Task: estimate the LDA result for a neutral iridium-site vacancy (V_Ir) in orthorhombic Zn₄AuIr₂ in Cmmm (28-atom cell, from the pure elements) (remark: doubtful: it includes the strain energy of another functional's geometry).
Answer: ΔEf 2.36 eV

Q: What does rVV10 give for a neutral native antimony interstitial (Sbᵢ) in trigonal MoBaSbO₆ in P312 (27-atom cell, from the pure elements) (remark: doubtful: it includes the strain energy of another functional's geometry)?
A: The ΔEf is 4.98 eV.

Task: estimate the r2SCAN result for a neutral oxygen-site vacancy (V_O) (site 4 of 4) in orthorhombic Ti₂PbBaO₆ in Amm2 (30-atom cell, from the pure elements).
Answer: ΔEf 5.59 eV

Task: estimate the r2SCAN result for a neutral Pb-on-Se antisite (site 1 of 3) in Pb4Cd2Se5Te in P-3m1 (36-atom cell, from the pure elements).
Answer: ΔEf 2.68 eV

Task: estimate the r2SCAN result for the neutral argon interstitial (Arᵢ) in antiperovskite rubidium auride oxide (40-atom cell, from the pure elements).
Answer: ΔEf 0.73 eV

Task: estimate the r2SCAN+SOC result for a neutral native ruthenium interstitial (Ruᵢ) in monoclinic SnRuLa in C2/m (36-atom cell, from the pure elements) (remark: doubtful: it includes the strain energy of another functional's geometry).
Answer: ΔEf 1.99 eV

Q: What does PBEsol give for a neutral boron-site vacancy (V_B) in CrB-type nickel monoboride (24-atom cell, B-rich)?
A: The ΔEf is 0.25 eV.

Q: What does mBEEF give for a neutral Nb-on-Mo antisite (site 3 of 3) in Nb6Mo5Pt in C2/m (24-atom cell, from the pure elements) (remark: doubtful: it includes the strain energy of another functional's geometry)?
A: The ΔEf is 0.08 eV.

Task: estimate the vdW-DF result for a neutral native magnesium interstitial (Mgᵢ) in rhombohedral MoMg₃O₆ in R-3 (40-atom cell, from the pure elements) (remark: doubtful: it includes the strain energy of another functional's geometry).
Answer: ΔEf 0.36 eV

Q: What does LDA give for a neutral sulfur-site vacancy (V_S) (next to 1 Ca, 2 Pb and 3 Sr) in monoclinic PbCaSr₂S₄ in P2/m (32-atom cell, from the pure elements) (remark: doubtful: it includes the strain energy of another functional's geometry)?
A: The ΔEf is 4.14 eV.

Task: estimate the rVV10 result for a neutral Bi interstitial in YBiO2I2 in P4mm (24-atom cell, from the pure elements).
Answer: ΔEf 4.34 eV

Q: What does rev-vdW-DF2 give for a neutral chlorine-site vacancy (V_Cl) (site 1 of 3) in orthorhombic Mo₂TlO₂Cl₇ in Pmmn (24-atom cell, from the pure elements)?
A: The ΔEf is 2.15 eV.

Q: What does PET-OMat-S (machine-learned potential) give for a neutral Mg vacancy (site 1 of 3) in Mg9LaY2 in C2/m (36-atom cell, from the pure elements)?
A: The ΔEf is 1.21 eV.

Q: What does PET-OMAD-S (machine-learned potential) give for a neutral Se interstitial in NbMo3Se6Te2 in P3m1 (36-atom cell, from the pure elements) (remark: doubtful: it includes the strain energy of another functional's geometry)?
A: The ΔEf is 0.87 eV.

Task: estimate the HSE06 result for a neutral cadmium-site vacancy (V_Cd) (site 1 of 4) in rhombohedral Zn₃Cd₄S₄Se₃ in R3m (42-atom cell, from the pure elements) (remark: doubtful: it includes the strain energy of another functional's geometry).
Answer: ΔEf 4.58 eV

Task: estimate the r2SCAN+D3(BJ)-ATM result for a neutral sulfur-site vacancy (V_S) (site 1 of 4) in monoclinic Zn₆CdS₇ in C2 (28-atom cell, from the pure elements) (remark: doubtful: it includes the strain energy of another functional's geometry).
Answer: ΔEf 3.73 eV

Q: What does r2SCAN give for neutral tellurium on the antimony site (Te_Sb) in tetragonal Ba₄SbTe₂Br in I4/mmm (40-atom cell, from the pure elements) (remark: doubtful)?
A: The ΔEf is -1.08 eV.

Task: estimate the SevenNet-l3i5 (machine-learned potential) result for a neutral Ba-on-Sr antisite in Ba2SrAg2 in P4/mbm (30-atom cell, from the pure elements).
Answer: ΔEf -0.01 eV

Task: estimate the PBEsol result for a neutral C vacancy in Si5C in P-3m1 (36-atom cell, Si-rich).
Answer: ΔEf 0.76 eV

Task: estimate the OFR2 result for a neutral iridium-site vacancy (V_Ir) (site 2 of 4) in tetragonal Ir₉Ta₂Zr in P4/mmm (24-atom cell, from the pure elements) (remark: doubtful: it includes the strain energy of another functional's geometry).
Answer: ΔEf 3.32 eV

Q: What does HSE06 give for a neutral arsenic-site vacancy (V_As) (site 3 of 8) in monoclinic Al₃In₅As₈ in Cm (32-atom cell, from the pure elements) (remark: doubtful: it includes the strain energy of another functional's geometry)?
A: The ΔEf is 2.58 eV.

Q: What does PBEsol give for a neutral Mo-on-Ta antisite (site 1 of 2) in ZrTa2MoS8 in Pmm2 (24-atom cell, from the pure elements) (remark: doubtful: it includes the strain energy of another functional's geometry)?
A: The ΔEf is 0.95 eV.

Q: What does PBEsol give for a neutral Ca-on-Au antisite in CaMg2Au2 in P4/mmm (30-atom cell, from the pure elements)?
A: The ΔEf is 1.82 eV.

Q: What does r2SCAN give for the neutral argon interstitial (Arᵢ) in trigonal RbGeO₆I in P312 (27-atom cell, from the pure elements)?
A: The ΔEf is 1.09 eV.